DFT results

Within optB88-vdW, Sc₂InAl₂GaN₆ (space group Pm, no. 6) (remark: doubtful: it includes the strain energy of another functional's geometry) is found to have a ΔE_mix vs. Pm Sc₂InGa₃N₆ and Pm Sc₂InAl₃N₆ of 11.46 meV atom⁻¹.